First-principles data

PBE0-D3(BJ) on r²SCAN+rVV10 geometries gives the reaction Si-O + CH3OH → Si-OCH3 + H-O of one molecule with one Si-O bond in Si32C16O48H32 model of organosilicate glass (SiCOH) in which one bridge in four is CH2 (for a single site chosen for its low-energy product, bond length 1.64 Å, the Si under attack bound to 3 O and 1 C and the departing O to 2 Si at 135° to that bond) (remark: the glass is a bond-switching model) a calculated gap of the cell at Γ (before the molecule comes) of 7.01 eV, a calculated gap of the cell at Γ (with the molecule beside it, before it reacts) of 7.07 eV, a calculated gap of the cell at Γ (at the transition state) of 7.07 eV and a calculated gap of the cell at Γ (in the product) of 7.05 eV.
PBE0-D3(BJ) on r²SCAN+rVV10 geometries predicts that the reaction Ga-O + HCl → Ga-Cl + H-O of one molecule with one Ga-O bond in a-Ga2O3 (one typical bond, r = 2.01 Å, θ(Ga–O–Ga) = 107°/131° to it, nearest neighbors of attacked Ga: 6 O, of leaving O: 3 Ga) (remark: a learned potential made the glass) has a calculated gap of the cell at Γ (before the molecule comes) of 4.38 eV.